Relaxed structures from a DFT study of the reaction O-AlMeCl* + OH → O-AlCl(OH)* + Me (ligand's substitution by a radical; following O-H* + AlMe2Cl → O-AlMeCl* + CH4; the grafted Al is bonded to one O and one OH of the surface) on α-cristobalite SiO2(101) with 4.9 single silanols per nm²

They can include metastable forms and reference structures, such as a clean host or a free molecule. Learned potentials proposed many of the starting structures, and made any amorphous part.

A slab (AlCClH19O65Si32, net moment 1 μB), relaxed in r2SCAN+rVV10 with the first 40 atoms held:
119
Lattice="12.8567 0 0 -2.0524 12.6918 0 0 0 25" pbc="T T F"
H 7.08 2.814 6
H 3.353 5.987 6
H -0.375 9.16 6
H 8.755 12.333 6
H 1.73 0.184 6.474
H 10.859 3.357 6.474
H 7.132 6.53 6.474
H 3.405 9.703 6.474
O 5.86 1.102 7.332
O 2.133 4.275 7.332
O 11.262 7.448 7.332
O 7.535 10.621 7.332
Si 6.589 2.542 7.355
Si 2.862 5.715 7.355
Si -0.866 8.888 7.355
Si 8.264 12.061 7.355
Si 2.254 0.294 7.843
O 9.266 0.518 7.774
Si 11.383 3.467 7.843
O 5.539 3.691 7.774
Si 7.656 6.64 7.843
O 1.812 6.864 7.774
Si 3.929 9.813 7.843
O 10.942 10.037 7.774
O 0 2.816 7.898
O 9.129 5.989 7.898
O 5.402 9.162 7.898
O 1.675 12.335 7.898
Si 5.232 0.017 8.345
O 2.383 1.84 8.29
Si 1.505 3.19 8.345
O 11.512 5.013 8.29
Si 10.634 6.363 8.345
O 7.785 8.186 8.29
Si 6.907 9.536 8.345
O 4.058 11.358 8.29
O 7.806 2.577 8.414
O 4.078 5.75 8.414
O 0.351 8.923 8.414
O 9.48 12.096 8.414
Si 1.647 8.061 8.846
Si 9.107 1.72 8.851
O 10.408 2.675 8.865
Si 5.376 4.893 8.856
O 6.68 5.846 8.863
O 2.951 9.018 8.865
Si 10.784 11.238 8.853
O -0.776 12.199 8.861
O 5.245 0.684 9.817
O 1.533 3.84 9.819
O 10.629 7.004 9.827
O 6.934 10.154 9.835
O 1.429 7.441 10.319
O 8.931 1.14 10.354
O 5.176 4.333 10.358
O 10.625 10.659 10.352
Si 4.552 0.427 11.248
O 0.066 2.197 11.234
O 1.739 11.697 11.183
Si 0.862 3.607 11.262
O 9.197 5.376 11.298
Si 9.985 6.792 11.29
O 5.484 8.501 11.292
Si 6.292 9.897 11.287
O 3.558 1.627 11.644
O -0.148 4.82 11.595
O 8.985 8.012 11.64
O 5.267 11.124 11.601
Si 1.939 7.668 11.836
Si 9.433 1.377 11.877
Si 5.667 4.533 11.892
Si -1.738 10.892 11.881
O 10.892 0.758 12.146
O 7.133 3.896 12.094
O 3.4 7.024 12.051
O 2.095 9.241 12.144
O -0.275 10.27 12.149
O 9.52 2.938 12.247
O -1.619 12.467 12.218
O 5.789 6.091 12.297
Si 1.289 10.632 12.336
O 5.747 0.43 12.362
Si 12.446 1.139 12.372
O 2.018 3.617 12.391
Si 8.663 4.305 12.396
O 11.169 6.806 12.39
Si 4.919 7.449 12.406
O 7.438 9.958 12.421
Si 5.043 12.316 12.645
O 8.37 0.574 12.826
Si 3.337 2.768 12.784
O 4.625 3.74 12.844
Si -0.378 5.935 12.751
O 0.896 6.935 12.834
Si 8.797 9.139 12.799
O 10.049 10.156 12.837
O 1.704 11.267 13.741
O -0.178 1.804 13.839
O 8.787 4.915 13.889
O 5.13 8.088 13.87
O 4.672 11.58 14.128
H 0.726 1.762 14.184
O 2.955 2.118 14.217
H 9.667 5.115 14.228
O -0.7 5.219 14.172
H -0.363 4.329 14.318
O 8.673 8.504 14.277
H 4.441 8.555 14.394
H 7.927 7.923 14.454
H 5.332 10.961 14.476
H 3.562 1.552 14.714
H 0.489 8.423 14.949
Al 2.958 11.191 14.901
O 3.492 9.625 15.404
H -0.054 10.042 15.706
C 0.279 9.021 15.824
H 2.917 9.096 15.962
Cl 4.723 0.073 16.295
H 0.233 8.552 16.796

A slab (AlCClH19O65Si32, net moment 1 μB), relaxed in r2SCAN+rVV10 with the first 40 atoms held:
119
Lattice="12.8567 0 0 -2.0524 12.6918 0 0 0 25" pbc="T T F"
H 7.08 2.814 6
H 3.353 5.987 6
H -0.375 9.16 6
H 8.755 12.333 6
H 1.73 0.184 6.474
H 10.859 3.357 6.474
H 7.132 6.53 6.474
H 3.405 9.703 6.474
O 5.86 1.102 7.332
O 2.133 4.275 7.332
O 11.262 7.448 7.332
O 7.535 10.621 7.332
Si 6.589 2.542 7.355
Si 2.862 5.715 7.355
Si -0.866 8.888 7.355
Si 8.264 12.061 7.355
Si 2.254 0.294 7.843
O 9.266 0.518 7.774
Si 11.383 3.467 7.843
O 5.539 3.691 7.774
Si 7.656 6.64 7.843
O 1.812 6.864 7.774
Si 3.929 9.813 7.843
O 10.942 10.037 7.774
O 0 2.816 7.898
O 9.129 5.989 7.898
O 5.402 9.162 7.898
O 1.675 12.335 7.898
Si 5.232 0.017 8.345
O 2.383 1.84 8.29
Si 1.505 3.19 8.345
O 11.512 5.013 8.29
Si 10.634 6.363 8.345
O 7.785 8.186 8.29
Si 6.907 9.536 8.345
O 4.058 11.358 8.29
O 7.806 2.577 8.414
O 4.078 5.75 8.414
O 0.351 8.923 8.414
O 9.48 12.096 8.414
Si 5.379 4.895 8.848
Si 10.775 11.239 8.846
Si 9.103 1.717 8.852
O 10.407 2.672 8.863
O 6.682 5.846 8.867
Si 1.648 8.068 8.862
O 2.958 9.013 8.862
O -0.773 12.189 8.866
O 5.304 0.656 9.824
O 1.555 3.787 9.847
O 10.648 6.991 9.833
O 6.938 10.159 9.831
O 8.89 1.13 10.339
O 10.53 10.663 10.329
O 5.178 4.329 10.351
O 1.435 7.549 10.38
O 1.882 11.541 11.135
Si 4.66 0.285 11.247
O 0.054 2.118 11.228
Si 0.88 3.501 11.283
O 9.271 5.298 11.282
Si 10.032 6.728 11.301
O 5.537 8.467 11.275
Si 6.322 9.886 11.292
O 3.563 1.44 11.597
O -0.081 4.731 11.656
O 9.009 7.915 11.682
O 5.292 11.075 11.655
Si 11.094 10.84 11.832
Si 9.409 1.304 11.864
Si 5.704 4.504 11.87
Si 1.938 7.702 11.916
O -0.289 10.201 11.921
O 10.871 0.648 12.036
O 7.17 3.881 12.063
O 3.419 7.079 12.052
O -1.63 12.398 12.249
O 9.55 2.865 12.253
O 5.755 6.039 12.345
Si 1.215 10.635 12.322
O 5.78 0.35 12.409
Si 12.399 1.061 12.359
O 2.056 3.416 12.417
Si 8.714 4.241 12.382
O 11.224 6.733 12.391
Si 4.954 7.443 12.393
O 2.035 9.24 12.418
O 7.493 9.903 12.399
Si 3.43 2.633 12.652
O 8.366 0.542 12.835
O 4.671 3.634 12.793
Si -0.333 5.863 12.79
Si 8.822 9.072 12.808
O 10.102 10.06 12.836
Si 5.069 12.203 12.792
O 0.938 6.859 12.869
O 1.279 11.514 13.653
O -0.255 1.754 13.805
O 8.812 4.861 13.873
O 5.194 8.052 13.878
H 4.957 8.97 14.059
O 3.388 1.829 14.152
O -0.662 5.141 14.206
H 9.686 5.056 14.232
O 4.867 11.42 14.196
H -0.418 4.212 14.297
O 8.699 8.475 14.303
H 0.304 1.25 14.449
H 7.898 7.991 14.522
Al 3.035 0.052 14.792
H 3.928 2.261 14.831
H 4.289 11.802 14.87
H 11.205 9.711 15.121
O 1.412 0.293 15.313
H 0.152 9.629 15.605
H -1.103 12.206 15.642
C -0.881 9.804 15.871
Cl 4.582 0.062 16.274
H -1.152 9.884 16.914

A slab (AlCClH19O65Si32, net moment 1 μB), relaxed in r2SCAN+rVV10 with the first 40 atoms held:
119
Lattice="12.8567 0 0 -2.0524 12.6918 0 0 0 25" pbc="T T F"
H 7.08 2.814 6
H 3.353 5.987 6
H -0.375 9.16 6
H 8.755 12.333 6
H 1.73 0.184 6.474
H 10.859 3.357 6.474
H 7.132 6.53 6.474
H 3.405 9.703 6.474
O 5.86 1.102 7.332
O 2.133 4.275 7.332
O 11.262 7.448 7.332
O 7.535 10.621 7.332
Si 6.589 2.542 7.355
Si 2.862 5.715 7.355
Si -0.866 8.888 7.355
Si 8.264 12.061 7.355
Si 2.254 0.294 7.843
O 9.266 0.518 7.774
Si 11.383 3.467 7.843
O 5.539 3.691 7.774
Si 7.656 6.64 7.843
O 1.812 6.864 7.774
Si 3.929 9.813 7.843
O 10.942 10.037 7.774
O 0 2.816 7.898
O 9.129 5.989 7.898
O 5.402 9.162 7.898
O 1.675 12.335 7.898
Si 5.232 0.017 8.345
O 2.383 1.84 8.29
Si 1.505 3.19 8.345
O 11.512 5.013 8.29
Si 10.634 6.363 8.345
O 7.785 8.186 8.29
Si 6.907 9.536 8.345
O 4.058 11.358 8.29
O 7.806 2.577 8.414
O 4.078 5.75 8.414
O 0.351 8.923 8.414
O 9.48 12.096 8.414
Si 5.379 4.895 8.848
Si 10.775 11.239 8.846
Si 9.103 1.717 8.852
O 10.407 2.672 8.863
O 6.682 5.846 8.867
Si 1.648 8.068 8.862
O 2.958 9.013 8.862
O -0.774 12.19 8.866
O 5.304 0.656 9.824
O 1.553 3.786 9.848
O 10.648 6.991 9.832
O 6.939 10.159 9.83
O 8.891 1.13 10.34
O 10.53 10.662 10.329
O 5.179 4.33 10.351
O 1.435 7.548 10.379
O 1.879 11.544 11.134
Si 4.659 0.287 11.246
O 0.052 2.12 11.232
Si 0.88 3.502 11.284
O 9.274 5.296 11.281
Si 10.031 6.728 11.3
O 5.537 8.467 11.273
Si 6.322 9.886 11.291
O 3.564 1.443 11.596
O -0.08 4.733 11.658
O 9.007 7.914 11.681
O 5.292 11.075 11.654
Si 11.094 10.839 11.832
Si 9.409 1.304 11.865
Si 5.705 4.505 11.871
Si 1.939 7.704 11.915
O -0.289 10.199 11.922
O 10.871 0.647 12.038
O 7.171 3.883 12.065
O 3.419 7.079 12.052
O -1.63 12.397 12.248
O 9.549 2.864 12.255
O 5.756 6.041 12.345
Si 1.215 10.636 12.321
O 5.779 0.349 12.409
Si 12.399 1.06 12.361
O 2.057 3.418 12.418
Si 8.716 4.241 12.383
O 11.224 6.736 12.39
Si 4.954 7.444 12.392
O 2.037 9.242 12.415
O 7.493 9.903 12.399
Si 3.431 2.635 12.652
O 8.365 0.541 12.835
O 4.672 3.636 12.794
Si -0.333 5.867 12.79
Si 8.822 9.072 12.808
O 10.102 10.059 12.836
Si 5.069 12.202 12.792
O 0.938 6.862 12.869
O 1.279 11.513 13.652
O -0.254 1.75 13.808
O 8.815 4.864 13.873
O 5.194 8.054 13.876
H 4.956 8.972 14.058
O 3.39 1.83 14.152
O -0.665 5.147 14.207
H 9.69 5.057 14.23
O 4.866 11.417 14.194
H -0.413 4.221 14.306
O 8.699 8.475 14.303
H 0.303 1.244 14.452
H 7.901 7.983 14.519
Al 3.039 0.052 14.791
H 3.934 2.26 14.829
H 4.29 11.8 14.869
H 11.14 9.729 15.199
O 1.416 0.287 15.317
H 0.108 9.654 15.596
H -1.091 12.191 15.639
C -0.909 9.845 15.907
Cl 4.59 0.063 16.27
H -1.127 9.965 16.959

A slab (AlClH16O65Si32), relaxed in r2SCAN+rVV10 with the first 40 atoms held:
115
Lattice="12.8567 0 0 -2.0524 12.6918 0 0 0 25" pbc="T T F"
H 7.08 2.814 6
H 3.353 5.987 6
H -0.375 9.16 6
H 8.755 12.333 6
H 1.73 0.184 6.474
H 10.859 3.357 6.474
H 7.132 6.53 6.474
H 3.405 9.703 6.474
O 5.86 1.102 7.332
O 2.133 4.275 7.332
O 11.262 7.448 7.332
O 7.535 10.621 7.332
Si 6.589 2.542 7.355
Si 2.862 5.715 7.355
Si -0.866 8.888 7.355
Si 8.264 12.061 7.355
Si 2.254 0.294 7.843
O 9.266 0.518 7.774
Si 11.383 3.467 7.843
O 5.539 3.691 7.774
Si 7.656 6.64 7.843
O 1.812 6.864 7.774
Si 3.929 9.813 7.843
O 10.942 10.037 7.774
O 0 2.816 7.898
O 9.129 5.989 7.898
O 5.402 9.162 7.898
O 1.675 12.335 7.898
Si 5.232 0.017 8.345
O 2.383 1.84 8.29
Si 1.505 3.19 8.345
O 11.512 5.013 8.29
Si 10.634 6.363 8.345
O 7.785 8.186 8.29
Si 6.907 9.536 8.345
O 4.058 11.358 8.29
O 7.806 2.577 8.414
O 4.078 5.75 8.414
O 0.351 8.923 8.414
O 9.48 12.096 8.414
Si 1.649 8.062 8.849
Si 9.107 1.721 8.851
O 10.407 2.676 8.865
Si 5.377 4.892 8.854
O 6.678 5.85 8.863
O 2.952 9.02 8.863
Si 10.784 11.237 8.857
O -0.777 12.199 8.861
O 5.221 0.675 9.82
O 1.516 3.849 9.814
O 10.646 7.013 9.821
O 6.919 10.174 9.828
O 1.449 7.45 10.328
O 8.931 1.144 10.355
O 5.198 4.318 10.354
O 10.629 10.655 10.357
Si 4.529 0.464 11.261
O 0.061 2.211 11.25
Si 0.841 3.63 11.257
O 9.166 5.392 11.253
Si 9.969 6.799 11.265
O 5.446 8.554 11.285
Si 6.257 9.951 11.276
O 1.705 11.739 11.259
O 3.546 1.685 11.626
O -0.181 4.841 11.578
O 8.967 8.024 11.59
O 5.248 11.181 11.598
Si 9.424 1.393 11.88
Si 5.667 4.545 11.89
Si 1.926 7.696 11.854
Si -1.757 10.891 11.895
O 3.393 7.07 12.108
O 10.881 0.777 12.163
O 9.522 2.96 12.228
O 7.135 3.932 12.152
O 5.792 6.118 12.239
O 2.069 9.268 12.156
O -0.296 10.283 12.198
O -1.651 12.466 12.223
O 5.733 0.494 12.36
Si 12.437 1.151 12.387
O 2.003 3.678 12.376
Si 8.679 4.33 12.384
O 11.126 6.816 12.394
Si 4.926 7.47 12.382
O 7.411 9.994 12.406
Si 1.268 10.655 12.403
Si -0.405 5.954 12.737
Si 5.016 12.362 12.662
O 8.353 0.613 12.832
Si 3.314 2.817 12.775
O 4.609 3.786 12.845
O 0.869 6.947 12.825
Si 8.747 9.137 12.75
O 10.015 10.134 12.833
O 1.681 11.243 13.824
O -0.175 1.805 13.853
O 8.917 4.98 13.854
O 5.092 8.111 13.872
O 4.621 11.643 14.13
H 0.733 1.772 14.188
O 2.908 2.166 14.196
H 9.822 4.937 14.192
O -0.759 5.235 14.154
O 8.395 8.426 14.169
H 5.977 8.072 14.256
H -0.288 4.43 14.391
H 8.858 7.617 14.406
H 5.219 10.985 14.514
H 3.527 1.645 14.735
Al 2.916 11.357 15.013
H 3.496 9.127 15.546
O 3.425 10.01 15.909
Cl 4.746 0.463 16.134

A slab (AlClH16O65Si32), relaxed in r2SCAN+rVV10 with the first 40 atoms held:
115
Lattice="12.8567 0 0 -2.0524 12.6918 0 0 0 25" pbc="T T F"
H 7.08 2.814 6
H 3.353 5.987 6
H -0.375 9.16 6
H 8.755 12.333 6
H 1.73 0.184 6.474
H 10.859 3.357 6.474
H 7.132 6.53 6.474
H 3.405 9.703 6.474
O 5.86 1.102 7.332
O 2.133 4.275 7.332
O 11.262 7.448 7.332
O 7.535 10.621 7.332
Si 6.589 2.542 7.355
Si 2.862 5.715 7.355
Si -0.866 8.888 7.355
Si 8.264 12.061 7.355
Si 2.254 0.294 7.843
O 9.266 0.518 7.774
Si 11.383 3.467 7.843
O 5.539 3.691 7.774
Si 7.656 6.64 7.843
O 1.812 6.864 7.774
Si 3.929 9.813 7.843
O 10.942 10.037 7.774
O 0 2.816 7.898
O 9.129 5.989 7.898
O 5.402 9.162 7.898
O 1.675 12.335 7.898
Si 5.232 0.017 8.345
O 2.383 1.84 8.29
Si 1.505 3.19 8.345
O 11.512 5.013 8.29
Si 10.634 6.363 8.345
O 7.785 8.186 8.29
Si 6.907 9.536 8.345
O 4.058 11.358 8.29
O 7.806 2.577 8.414
O 4.078 5.75 8.414
O 0.351 8.923 8.414
O 9.48 12.096 8.414
Si 9.105 1.718 8.856
O 10.406 2.674 8.866
Si 5.378 4.895 8.857
O 6.681 5.848 8.862
Si 1.649 8.064 8.85
O 2.952 9.021 8.863
Si 10.783 11.236 8.856
O -0.778 12.199 8.861
O 5.216 0.665 9.826
O 1.505 3.841 9.817
O 10.638 7.002 9.826
O 6.959 10.195 9.812
O 1.454 7.465 10.335
O 8.914 1.143 10.361
O 5.195 4.356 10.371
O 10.622 10.65 10.354
O 5.461 8.522 11.168
Si 6.258 9.928 11.227
Si 4.52 0.461 11.268
O 0.024 2.216 11.257
Si 0.817 3.629 11.256
O 9.191 5.354 11.271
Si 9.966 6.778 11.271
O 1.657 11.758 11.266
O 5.218 11.134 11.527
O 3.568 1.707 11.633
O -0.192 4.851 11.573
O 8.947 7.991 11.594
Si 9.377 1.353 11.902
Si 5.648 4.584 11.913
Si 1.92 7.726 11.865
Si 11.071 10.889 11.897
O 3.397 7.126 12.124
O 10.848 0.766 12.178
O 7.111 3.967 12.182
O 2.044 9.3 12.168
O -0.328 10.288 12.222
O -1.686 12.466 12.221
O 9.451 2.913 12.287
O 5.775 6.152 12.295
Si 4.936 7.526 12.346
O 5.723 0.443 12.37
Si 12.402 1.15 12.39
O 1.979 3.674 12.374
Si 8.665 4.318 12.412
O 11.125 6.824 12.399
O 7.384 9.966 12.385
Si 1.232 10.679 12.421
Si 4.985 12.264 12.642
Si -0.404 5.962 12.737
Si 8.721 9.117 12.741
O 8.32 0.519 12.832
Si 3.301 2.835 12.777
O 0.87 6.954 12.824
O 9.981 10.124 12.823
O 4.579 3.824 12.857
O 5.168 8.324 13.757
O 1.638 11.282 13.839
O -0.201 1.799 13.858
O 8.919 4.987 13.873
O 4.572 11.391 14.033
H 4.928 10.482 14.096
H 0.712 1.772 14.183
O 2.895 2.182 14.197
H 9.829 4.948 14.199
O -0.756 5.24 14.152
H 6.029 8.191 14.176
O 8.363 8.412 14.163
H -0.272 4.445 14.394
H 8.8 7.583 14.383
H 3.548 1.692 14.726
Al 2.9 11.419 14.995
Cl 5.029 0.663 15.907
O 3.128 10.068 15.989
H 3.378 10.099 16.909
